First-principles data

[DFT-PBEsol] ordered Hf0.5Zr0.5N (space group P-3m1, No. 164): c33 = 554.4 GPa, c44 = 134.1 GPa, Voigt-Reuss-Hill Poisson ratio ν_VRH = 0.244, longitudinal wave velocity of the polycrystalline aggregate = 6.819 km/s, polycrystalline transverse sound velocity = 3.967 km/s, Debye temperature from elastic constants = 578.8 K
[DFT (LDA)] Cd3GeI8 (space group R-3m, No. 166): lowest optical phonon frequency at Γ (imaginary shown as negative) = 36.53 1/cm
[DFT-r2SCAN] barium strontium iron nitride (BaSrFe2N6) (space group Fm-3m, No. 225): DOS within ~0.2 eV of E_F = 0.387 states/eV per atom, spin polarization P close to the Fermi level = -53.34 %, largest local spin magnetic moment μ_spin = 2.467 μ_B
[DFT-HSE06] Nb-Co-Ag compound NbCoAg (space group P6_3/mmc, No. 194): DOS within ~0.2 eV of E_F = 0.565 states/eV per atom, spin polarization P close to the Fermi level = -56.14 %, largest local spin magnetic moment μ_spin = 2.196 μ_B